Simulation summary

compound & space group & method & effective mass of electrons [m₀] \\
\hline
MgMoN2 & P63/mmc & r²SCAN, without spin-orbit coupling, over all directions & 0.64 \\